Calculated properties

1. the aqueous cleavage of the Si-O bond of Si(OSiH3)(OH)2-OH (a cluster model of SiO2) by H2PO4⁻, 3 further explicit waters, etchant at 1 mol/L, an alternative to the lowest path found, associative path: ωB97M-V/C-PCM//B3LYP-D4 (remark: this method missed its lab check) overall free-energy barrier ΔG‡ (25 °C, largest climb from the reactants or any earlier minimum) 40.6 kJ/mol
2. rupture of the Si–N bond of Si(NH2)(OH)2-NHSiH3 (a molecular model of silicon nitride) by the OH⁻ anion together with the N(CH3)4⁺ cation in water, 3 further explicit waters, etchant at 1 mol/L, its parts already together, an alternative to the lowest path found, associative path: LC-ωPBE-D3(BJ)/SMD//B3LYP-D4 (remark: this method missed its lab check; ωB97M-V's Si-N barriers are far below those from measured etch rates) overall free-energy barrier ΔG‡ (25 °C, largest climb from the reactants or any earlier minimum) 57.3 kJ/mol
3. aqueous cleavage of the Si-O bond of Si(OH)3-OAs(OH)2 (a cluster model of arsenic-doped oxide) by OH⁻ with N(CH3)4⁺, 3 further explicit waters, etchant at 1 mol/L, its parts already together, associative path: ωB97M-V/SMD//B3LYP-D4 (remark: this method missed its lab check) overall free-energy barrier ΔG‡ (25 °C, largest climb from the reactants or any earlier minimum) 43.6 kJ/mol, log10 of the Eyring rate constant per bond (s⁻¹) at 25 °C and 1 M preassociated etchant 5.2
4. the aqueous cleavage of the Si-C bond of Si(OSiH3)2(OH)-CH3 (a cluster model of a low-k organosilicate) by HF with H3O⁺, 3 further explicit waters, etchant at 1 mol/L, its parts already together, an alternative to the lowest path found, associative path: ωB97M-V/SMD//B3LYP-D4 (remark: this method missed its lab check) overall free-energy barrier ΔG‡ (25 °C, largest climb from the reactants or any earlier minimum) 169.9 kJ/mol
5. Ge(OH)–OGeOH + H3O⁺(aq) (Ge–O acid hydrolysis, GeO cluster model), 3 further explicit waters, etchant at 1 mol/L, a second alternative to the lowest path found, associative path: LC-ωPBE-D3(BJ)/SMD//B3LYP-D4 (remark: this method missed its lab check) overall free-energy barrier ΔG‡ (25 °C, largest climb from the reactants or any earlier minimum) 32.0 kJ/mol
6. wet-etch step in which aqueous HF2⁻ breaks the Si-Ge bond of the SiGe cluster model SiH2(GeH3)-GeH3, 2 further explicit waters, etchant at 1 mol/L, associative path: ωB97M-V/SMD//B3LYP-D4 (remark: this method missed its lab check; ωB97M-V's barriers for Ge and SiGe are far above those from measured etch rates) overall free-energy barrier ΔG‡ (25 °C, largest climb from the reactants or any earlier minimum) 80.3 kJ/mol, log₁₀(k_TST/s⁻¹) per bond (25 °C, [etchant] = 1 M) -1.3, log_10 of the per-bond second-order Eyring rate constant (M⁻¹ s⁻¹) at 25 °C in the dilute limit -1.3
7. wet-etch step in which aqueous HF2⁻ breaks the Si-O bond of the SiO2 cluster model Si(OH)F2-OSiH3, 6 further explicit waters, etchant at 1 mol/L, associative path: r2SCAN-D4/SMD//B3LYP-D4 (remark: this method missed its lab check) overall free-energy barrier ΔG‡ (25 °C, largest climb from the reactants or any earlier minimum) 24.5 kJ/mol, log₁₀(k_TST/s⁻¹) per bond (25 °C, [etchant] = 1 M) 8.5
8. Si–C bond scission in Si(OH)3-CH3, a molecular model of low-k organosilicate glass, via acidic hydrolysis with H3O⁺ in water, 4 further explicit waters, etchant at 1 mol/L, dissociative path: DLPNO-CCSD(T)/CBS//B3LYP-D4 plus ωB97M-V/SMD solvation (remark: this method missed its lab check; a structure keeps a stray imaginary mode; probably too high, as the hydronium must stay beside the bond) overall free-energy barrier ΔG‡ (25 °C, largest climb from the reactants or any earlier minimum) 175.5 kJ/mol, log₁₀(k_TST/s⁻¹) per bond (25 °C, [etchant] = 1 M) -18.0
9. the aqueous oxidation of the Si-Sn bond of SiF3-SnH3 (a cluster model of SiGeSn) by HO2⁻, 3 further explicit waters, etchant at 1 mol/L, a second alternative to the lowest path found, multistep oxidation: PBE0-D3(BJ)/SMD//B3LYP-D4 (remark: this method missed its lab check) overall free-energy barrier ΔG‡ (25 °C, largest climb from the reactants or any earlier minimum) 45.9 kJ/mol
10. HF attack on the germanium model cluster Ge(OH)2F-GeH3 with Ge–Ge bond rupture in aqueous solution, 3 further explicit waters, etchant at 1 mol/L, an alternative to the lowest path found, associative path: LC-ωPBE-D3(BJ)/SMD//B3LYP-D4 (remark: this method missed its lab check; the vibrations don't confirm a saddle; ωB97M-V's barriers for Ge and SiGe are far above those from measured etch rates) overall free-energy barrier ΔG‡ (25 °C, largest climb from the reactants or any earlier minimum) 190.8 kJ/mol
11. aqueous cleavage of the Si-O bond of Si(SiH3)3-OH (a cluster model of silicon) by acid hydrolysis with H3O⁺, 3 further explicit waters, etchant at 1 mol/L, an alternative to the lowest path found, direct path with no adduct: ωB97M-V/SMD//B3LYP-D4 (remark: this method missed its lab check; probably too high, as the hydronium must stay beside the bond) overall free-energy barrier ΔG‡ (25 °C, largest climb from the reactants or any earlier minimum) 74.6 kJ/mol
12. the aqueous cleavage of the Si-N bond of SiF2-NH in the ring SiF2NH(SiH2NH)3 (a cluster model of silicon nitride) by water (helped by H3PO4), 3 further explicit waters, etchant at 1 mol/L, associative path: PBE0-D3(BJ)/SMD//B3LYP-D4 (remark: this method missed its lab check; ωB97M-V's Si-N barriers are far below those from measured etch rates) overall free-energy barrier ΔG‡ (25 °C, largest climb from the reactants or any earlier minimum) 73.2 kJ/mol, log₁₀(k_TST/s⁻¹) per bond (25 °C, [etchant] = 1 M) 0.0
13. the aqueous cleavage of the Si-O bond of SiF3-OSi(OH)3 (a cluster model of SiO2) by acid hydrolysis with H3O⁺, no further explicit waters, etchant at 1 mol/L, associative path: DLPNO-CCSD(T)/CBS//B3LYP-D4 plus ωB97M-V/SMD solvation (remark: this method missed its lab check; with so few waters the barrier may be far off) overall free-energy barrier ΔG‡ (25 °C, largest climb from the reactants or any earlier minimum) 117.0 kJ/mol, log₁₀(k_TST/s⁻¹) per bond (25 °C, [etchant] = 1 M) -7.7
14. H3O⁺-assisted cleavage of the Al–O bond by HF in water for the AlCl2(H2O)-OAl(OH)2(H2O) cluster model of Al2O3, 3 further explicit waters, etchant at 1 mol/L, its parts already together, a path on which the metal first binds the new group: LC-ωPBE-D3(BJ)/SMD//B3LYP-D4 (remark: this method missed its lab check; the metal has fewer neighbors than in many solids, so may react far more easily than its film; the metal may hold too few waters; ωB97M-V's barriers on metals are below measured ones; forms with a further bridge, which can be much lower, were left out) overall free-energy barrier ΔG‡ (25 °C, largest climb from the reactants or any earlier minimum) 45.2 kJ/mol, log10 of the Eyring rate constant per bond (s⁻¹) at 25 °C and 1 M preassociated etchant 4.9
15. wet-etch step in which aqueous HF2⁻ breaks the Si-O bond of the SiO2 cluster model SiF3-OSiH3, 2 further explicit waters, etchant at 1 mol/L, associative path: DLPNO-CCSD(T)/CBS//B3LYP-D4 plus ωB97M-V/SMD solvation (remark: this method missed its lab check; rough, as its top isn't a saddle) overall free-energy barrier ΔG‡ (25 °C, largest climb from the reactants or any earlier minimum) 29.2 kJ/mol, log₁₀(k_TST/s⁻¹) per bond (25 °C, [etchant] = 1 M) 7.7
16. the aqueous cleavage of the Si-N bond of Si(NHSiH3)(NH2)2-NH2 (a cluster model of silicon nitride) by H3PO4 with H3O⁺, 3 further explicit waters, etchant at 1 mol/L, its parts already together, associative path: PBE0-D3(BJ)/SMD//B3LYP-D4 (remark: this method missed its lab check; ωB97M-V's Si-N barriers are far below those from measured etch rates) activation free energy at 25 °C (largest rise from the reactants or any earlier minimum, on or off the pathway) 40.3 kJ/mol, log10 of the Eyring rate constant per bond (s⁻¹) at 25 °C and 1 M preassociated etchant 5.7